Benchmark for PdHg (P213)

Lattice constant a
- calculated, PBE: 5.316 Å
- calculated, r²SCAN: 5.253 Å
- experiment: 5.22 Å (FeSi type (B20))